[r2SCAN+rVV10] Rb3InBr4 (I4/mmm): mean Bader basin volume V_Bader of Rb = 29.1 Å^3, mean Bader basin volume V_Bader of In = 34.1 Å^3, mean Bader basin volume V_Bader of Br = 46.4 Å^3
[r2SCAN+rVV10] Na2AuAsI6 (R3): centre of gravity of the occupied I 5p states with respect to the top of the valence band = -1.89 eV
[DFT (r2SCAN)] ZrMnAl5 (P4/mmm): hyperbolic spectral bandwidth Δ(ħω) = 0.00 eV, mean imaginary dielectric constant ε₂ due to interband transitions at wavelengths of 800 to 2500 nm = 40
[r2SCAN+rVV10] C12H10CdCl2N6S2 (P2/c): cadmium 4d occupation number per atom = 10, centre of gravity of the occupied Cd 4d states with respect to the top of the valence band = -7.37 eV, carbon 2p occupation number per atom = 2.4, centre of gravity of the occupied C 2p states with respect to the top of the valence band = -5.59 eV, nitrogen 2p occupation number per atom = 3.2, centre of gravity of the occupied N 2p states with respect to the top of the valence band = -5.04 eV
[DFT (r2SCAN)] ZrCuSiAs (P4/nmm): worst-axis ρ_0λ = 62.0 ×10⁻¹⁶ Ω m²
[r2SCAN+U] PbGa2UBr8 (P2/m): m_e* along a = 12 m0
[r2SCAN+U] CuZn(SO4)2 (P2_1/c): mean atomic volume = 11.5 A^3/atom
[DFT (r2SCAN)] Pt2AgAu (P4mm): plasma energy = 5.92 eV, v_F,rms = 5.19 ×10⁵ m/s, ρ_0λ product = 8.76 ×10⁻¹⁶ Ω m², minimum plasma frequency = 4.32 eV, maximum plasma energy ħω_p = 6.57 eV, product of bulk resistivity and mean free path (ρ_0λ) along the optimal axis = 7.19 ×10⁻¹⁶ Ω m²
[DFT (r2SCAN)] In5Sn2Bi (Pbam): ⟨q_Bader⟩(In) = 0.19 e, ⟨q_Bader⟩(Sn) = -0.25 e, ⟨q_Bader⟩(Bi) = -0.44 e
[DFT (r2SCAN)] Y2Ru5InSi2 (P4/mbm): real part of the dielectric function at 633 nm = 7.7, absorptive part ε_2 of the complex permittivity for 633 nm light = 14
[r2SCAN+rVV10] CsLi2TaSe4 (Ama2): m_e* = 2.00 m0
[DFT (r2SCAN)] Ta3VMn2 (P4/mmm): volume-normalised absorption cross-section of a small spherical particle in water over 400–700 nm = 9.4 μm²/μm³, volume-normalised absorption cross-section of a small spherical particle in water over 700–1350 nm = 4.4 μm²/μm³
[DFT (r2SCAN)] SmRu2B2 (Fddd): plasma energy = 2.87 eV, v_F,rms = 3.72 ×10⁵ m/s, ρ_0λ product = 24.6 ×10⁻¹⁶ Ω m², minimum plasma frequency = 1.94 eV, maximum plasma energy ħω_p = 3.36 eV, product of bulk resistivity and mean free path (ρ_0λ) along the optimal axis = 19.5 ×10⁻¹⁶ Ω m²
[DFT (r2SCAN)] RuIr2Sn7 (Fmm2): ruthenium 4d occupation number per atom = 7.6, mean energy of the filled ruthenium 4d states measured from the Fermi level = -2.55 eV, iridium 5d occupation number per atom = 8.2, mean energy of the filled iridium 5d states measured from the Fermi level = -3.32 eV, tin 5s occupation number per atom = 1.4, mean energy of the filled tin 5s states measured from the Fermi level = -7.67 eV
[r2SCAN+rVV10] BaRhGa (P4/nmm): EFG V_zz (Ba) = -3.07 ×10²¹ V/m², EFG asymmetry parameter η at the Ba site = 0.00, modulus of the barium nuclear quadrupole coupling e²Qq/h = 17.5 MHz, highest Ba NQR frequency = 8.77 MHz, EFG V_zz (Rh) = 7.36 ×10²¹ V/m², EFG asymmetry parameter η at the Rh site = 0.00
[r2SCAN+rVV10] C4N4Te (P212121): nearest-neighbour bond length d(C–N) = 1.16 Å, nearest-neighbour bond length d(N–Te) = 2.02 Å
[DFT (r2SCAN)] Hf5PdZn4 (P4/mmm): D(E_F) with spin-orbit interaction = 0.45 per eV per atom
[r2SCAN+U] CsRb2NpF8 (I-4m2): distance to the convex hull = 6 meV atom⁻¹, crystallographic density D_x = 4.76 g/cm^3
[DFT (r2SCAN)] Y3Mg2RhIr2In (Amm2): elastic constant C44 = 31.2 GPa, elastic constant C55 = 45.9 GPa, elastic constant C66 = 50.6 GPa
[DFT (r2SCAN)] layered LiRhO2: ΔE(VB1–VB2) = 0.53 eV
[DFT (r2SCAN)] MnRuIrGe (F-43m): Mn-site μ_spin magnitude (incl. SOC) = 3.66 μB
[DFT (r2SCAN)] Zr3IrS (Cmcm): EFG V_zz (S) = 1.18 ×10²¹ V/m², EFG asymmetry parameter η at the S site = 0.33, modulus of the sulfur nuclear quadrupole coupling e²Qq/h = 1.97 MHz, highest S NQR frequency = 1.00 MHz
[DFT (r2SCAN)] BaMnGa3 (Pm-3m): volume-normalised absorption cross-section of a small spherical particle in water over 400–700 nm = 11 μm²/μm³, volume-normalised absorption cross-section of a small spherical particle in water over 700–1350 nm = 4.7 μm²/μm³
[DFT (r2SCAN)] CaRu2Ga3 (P6/mmm): intensity reflection coefficient at 450 nm = 39 %, intensity reflection coefficient at 550 nm = 41 %, intensity reflection coefficient at 633 nm = 40 %, intensity reflection coefficient at 650 nm = 41 %